Simulation summary

With HSE, we obtain for interstitial hydrogen in amorphous indium gallium zinc oxide (In:Ga:Zn = 4:2:3) (remark: a learned potential made the glass; not checked against measurements; leaves out levels buried in the valence band; some of its traps are shallow in r2SCAN, and may ionise in a larger cell) a standard deviation over sites of the filled Kohn-Sham defect level (charge -1, as a hydroxyl beside two trapped electrons) of 0.44 eV.